Simulation summary

Task: estimate the r²SCAN+rVV10, against HSE06's band edges result for a H interstitial in Ag1 Ba1 F1 Te1 in P4/mmm.
Answer: energy separation between the deepest defect level and the nearest band edge 0.60 eV, defect donor level below the conduction band edge 1.03 eV and energy of the defect's acceptor level (E_VBM = 0) 0.60 eV

Q: What does r²SCAN+rVV10, against HSE06's band edges give for interstitial H in CuAu2TaTe4 in I222?
A: The energy separation between the deepest defect level and the nearest band edge is 0.09 eV, the defect donor level below the conduction band edge is 0.52 eV, the energy of the defect's acceptor level (E_VBM = 0) is 0.09 eV and the formation energy of H_i⁺ at the VBM is 1.54 eV.

Task: estimate the r²SCAN+rVV10, against HSE06's band edges result for a H interstitial in Be1 Hg1 Te2 in Pna2₁.
Answer: energy separation between the deepest defect level and the nearest band edge 0.80 eV, defect donor level below the conduction band edge 1.09 eV and energy of the defect's acceptor level (E_VBM = 0) 0.80 eV

Task: estimate the r²SCAN+rVV10, against HSE06's band edges result for Si on Ga's site in Ga2Te3 in Cc.
Answer: energy separation between the deepest defect level and the nearest band edge 0.45 eV, EC − ED for the Si donor 0.45 eV and energy of the defect's acceptor level (E_VBM = 0) 0.90 eV

Q: What does r²SCAN+rVV10, against HSE06's band edges give for In on the Sn site in Br12 Sc2 Sn3 in Ia-3d?
A: The energy separation between the deepest defect level and the nearest band edge is 1.58 eV, the defect donor level below the conduction band edge is 1.94 eV and the energy of the defect's acceptor level (E_VBM = 0) is 1.58 eV.

Task: estimate the r²SCAN+rVV10, against HSE06's band edges result for a missing Te atom in Ba1 La2 Te4 in I-42d.
Answer: energy separation between the deepest defect level and the nearest band edge 0.53 eV

Q: What does r²SCAN+rVV10, against HSE06's band edges give for Li on the Be site in Be1 I2 in Ibam?
A: The energy separation between the deepest defect level and the nearest band edge is 1.28 eV and the dopant acceptor level above the VBM is 1.28 eV.

Q: What does a hydrogen-like model (on r²SCAN+rVV10's band mass) give for a H interstitial in Cd1 Hg2 Se2 Te1 in Cmc2₁ (remark: a hydrogen-like estimate)?
A: The energy separation between the deepest defect level and the nearest band edge is 0.00 eV and the defect donor level below the conduction band edge is 0.00 eV.

Q: What does r²SCAN+rVV10, against HSE06's band edges give for P on the S site in Br4 F2 Hf3 Mo4 N6 S8 Zr3 in P1?
A: The energy separation between the deepest defect level and the nearest band edge is 0.54 eV, the defect donor level below the conduction band edge is 1.63 eV and the energy of the defect's acceptor level (E_VBM = 0) is 0.54 eV.

Q: What does r²SCAN+rVV10, against HSE06's band edges give for a H interstitial in Al1 Cu4 Ga3 Te8 in C2?
A: The energy separation between the deepest defect level and the nearest band edge is 0.51 eV, the defect donor level below the conduction band edge is 0.96 eV, the energy of the defect's acceptor level (E_VBM = 0) is 0.51 eV and the formation energy of H_i⁺ at the VBM is 1.52 eV.

Q: What does r²SCAN+rVV10, against HSE06's band edges give for a H interstitial in Br9 Ca1 Cs3 Sn2 in P-3c1?
A: The energy separation between the deepest defect level and the nearest band edge is 0.78 eV, the defect donor level below the conduction band edge is 1.98 eV and the energy of the defect's acceptor level (E_VBM = 0) is 0.78 eV.

Q: What does r²SCAN+rVV10, against HSE06's band edges give for As on the Se site in Be2 Se1 Te1 in Pca2₁?
A: The energy separation between the deepest defect level and the nearest band edge is 0.58 eV and the energy of the defect's acceptor level (E_VBM = 0) is 0.58 eV.

Task: estimate the r²SCAN+rVV10, against HSE06's band edges result for S on Cl's site in K6Pd3Br4Cl8 in Amm2.
Answer: energy separation between the deepest defect level and the nearest band edge 0.43 eV, defect donor level below the conduction band edge 2.40 eV and dopant acceptor level above the VBM 2.12 eV

Q: What does r²SCAN+rVV10, against HSE06's band edges give for P on the S site in Ag1 K1 S3 Te1 in P2₁/c?
A: The energy separation between the deepest defect level and the nearest band edge is 1.17 eV, the energy of the defect's acceptor level (E_VBM = 0) is 1.17 eV and the classical carrier capture barrier ΔEb is 0.88 eV.

Q: What does r²SCAN, against HSE06's band edges give for interstitial Au in Zn4Ga3Al5O16 in P1?
A: The energy separation between the deepest defect level and the nearest band edge is 0.10 eV.

Q: What does r²SCAN+rVV10, against HSE06's band edges give for Al on the Si site in N4 Si1 Sn1 Zn2 in Pna2₁?
A: The energy separation between the deepest defect level and the nearest band edge is 0.41 eV and the Al acceptor level above the valence band maximum is 0.41 eV.

Q: What does r²SCAN, against HSE06's band edges give for a Be interstitial in P1 Rb1 Zn1 in P6₃/mmc?
A: The energy separation between the deepest defect level and the nearest band edge is 0.41 eV.

Task: estimate the r²SCAN, against HSE06's band edges result for a missing Se atom in Al5 Bi1 La12 Mg3 Se27 in P3.
Answer: energy separation between the deepest defect level and the nearest band edge 0.76 eV

Q: What does r²SCAN+rVV10, against HSE06's band edges give for K on the Ba site in Ba1 F2 H1 La1 O1 in R-3m?
A: The energy separation between the deepest defect level and the nearest band edge is 1.49 eV, the defect donor level below the conduction band edge is 3.43 eV and the energy of the defect's acceptor level (E_VBM = 0) is 1.49 eV.

Task: estimate the r²SCAN+rVV10, against HSE06's band edges result for N on the Se site in Al2 As1 In1 Se4 Zn1 in C2.
Answer: energy separation between the deepest defect level and the nearest band edge 0.61 eV and N acceptor level above the valence band maximum 0.61 eV

Task: estimate the r²SCAN+rVV10, against HSE06's band edges result for C on the N site in Al1 Ga2 N3 in Cmc2₁.
Answer: energy separation between the deepest defect level and the nearest band edge 1.34 eV, defect donor level below the conduction band edge 3.52 eV, energy of the defect's acceptor level (E_VBM = 0) 1.34 eV, classical carrier capture barrier ΔEb 1.99 eV and acceptor-related emission peak energy 2.15 eV

Task: estimate the r²SCAN, against HSE06's band edges result for N vacancy in Li2MgHf2N4 in R-3m.
Answer: energy separation between the deepest defect level and the nearest band edge 1.03 eV

Task: estimate the r²SCAN+rVV10, against HSE06's band edges result for interstitial H in CuBS2 in P41212.
Answer: energy separation between the deepest defect level and the nearest band edge 0.65 eV, defect donor level below the conduction band edge 2.25 eV and energy of the defect's acceptor level (E_VBM = 0) 0.65 eV

Task: estimate the r²SCAN+rVV10, against HSE06's band edges result for a H interstitial in Al7 In1 Sb8 in C2.
Answer: energy separation between the deepest defect level and the nearest band edge 0.50 eV, defect donor level below the conduction band edge 1.20 eV, energy of the defect's acceptor level (E_VBM = 0) 0.50 eV and formation energy of H_i⁺ at the VBM 1.39 eV

Task: estimate the r²SCAN, against HSE06's band edges result for Ca on the La site in weberite-type La₃TaO₇ in Cmcm.
Answer: energy separation between the deepest defect level and the nearest band edge 0.96 eV, energy of the defect's acceptor level (E_VBM = 0) 0.96 eV, classical carrier capture barrier ΔEb 0.88 eV and acceptor-related emission peak energy 2.41 eV

Task: estimate the r²SCAN+rVV10, against HSE06's band edges result for a H interstitial in Cl2 S2 Ta1 in P-1.
Answer: energy separation between the deepest defect level and the nearest band edge 0.98 eV, energy of the defect's acceptor level (E_VBM = 0) 0.98 eV and formation energy of H_i⁺ at the VBM 1.49 eV

Q: What does r²SCAN+rVV10, against HSE06's band edges give for Li on the Zn site in Br1 Cd2 P1 Se2 Zn2 in P1?
A: The energy separation between the deepest defect level and the nearest band edge is 0.86 eV and the energy of the defect's acceptor level (E_VBM = 0) is 0.86 eV.

Q: What does a hydrogen-like model (on r²SCAN+rVV10's band mass) give for a H interstitial in Hg4 Mg1 Te5 in I-4m2 (remark: a hydrogen-like estimate)?
A: The energy separation between the deepest defect level and the nearest band edge is 0.00 eV and the defect donor level below the conduction band edge is 0.00 eV.

Task: estimate the r²SCAN+rVV10, against HSE06's band edges result for a H interstitial in As1 Ca1 Li1 in P4/nmm.
Answer: energy separation between the deepest defect level and the nearest band edge 0.37 eV, defect donor level below the conduction band edge 1.32 eV, energy of the defect's acceptor level (E_VBM = 0) 0.37 eV and formation energy of H_i⁺ at the VBM 1.03 eV

Q: What does r²SCAN+rVV10, against HSE06's band edges give for As on the Se site in epsilon-InSe in P-6m2?
A: The energy separation between the deepest defect level and the nearest band edge is 0.24 eV, the energy of the defect's acceptor level (E_VBM = 0) is 0.24 eV, the classical carrier capture barrier ΔEb is 0.48 eV and the acceptor-related emission peak energy is 0.67 eV.

Q: What does r²SCAN+rVV10, against HSE06's band edges give for Te on the I site in Ag1 I3 Li2 in Cmc2₁?
A: The energy separation between the deepest defect level and the nearest band edge is 1.54 eV, the energy of the defect's acceptor level (E_VBM = 0) is 1.54 eV, the classical carrier capture barrier ΔEb is 3.88 eV and the acceptor-related emission peak energy is 1.92 eV.

Q: What does r²SCAN+rVV10, against HSE06's band edges give for a H interstitial in Cl2 Cs2 Pd1 Rb2 Te2 in Cmcm?
A: The energy separation between the deepest defect level and the nearest band edge is 0.45 eV, the defect donor level below the conduction band edge is 0.67 eV, the energy of the defect's acceptor level (E_VBM = 0) is 0.79 eV and the formation energy of H_i⁺ at the VBM is 1.22 eV.